Simulation summary

gas-phase dissociative electron attachment e⁻ + TaCl5(thf) → TaCl4(thf)⁻ + Cl, thf: tetrahydrofuran by ωB97M-V//ωB97X-D3(BJ) (remark: not checked against measurements) -> thermodynamic threshold energy at 0 K 2.10 eV